Calculated properties

When RbAuCl3 (space group C2/m) (no spin) is calculated with r²SCAN+rVV10, the ΔEf is -1.26 eV atom⁻¹. When K2BaSiO4 (space group Pmn21) is calculated with DFT (r2SCAN), the computed minimum direct band gap is 4.42 eV. We ran PET-OMat, quasi-harmonic to first order, on a structure that the potential relaxed and DFT didn't on Th4Pa3Ru3 (space group P63mc) and found that its orientationally averaged coefficient of linear thermal expansion α at 300 K from a machine-learned interatomic potential is 11.8 ppm/°C, its average linear CTE (300–1000 K, MLIP) is 12.0 ppm/°C, its average Grüneisen parameter at 300 K from a machine-learning potential is 1.64, its thermal pressure coefficient αK_T at 300 K (MLIP) is 2.62 MPa/K, its a-axis CTE at 300 K (MLIP) is 14.2 ppm/°C and its αb (300 K, MLIP) is 14.2 ppm/°C. When ordered Mg0.5Zn0.5Te0.5Se0.5 (space group R3m) is calculated with r²SCAN+rVV10, the ΔEf is -0.97 eV atom⁻¹. We ran r²SCAN+U on LiCoGe2O6 (space group P1) and found that its atomic volume is 10.9 A^3/atom. We ran DFT (r2SCAN) on RbCuMnF6 (space group P-1) (remark: the magnetic order is undecided) and found that its net spin moment is 0.00 μB per atom. We ran DFT (r2SCAN) on osmium(IV) oxide (space group Pa-3) and found that its net spin moment is 0.00 μB per atom. We ran DFT-PBE on Zr2Bi (space group I4/mmm) and found that its crystallographic density Dx is 9.01 g/cm^3, its energy above the lowest-energy combination of other phases is -10 meV per atom, its E_coh per atom is 5.31 eV atom⁻¹ and its total density of states (TDOS) at EF is 0.87 per eV per atom.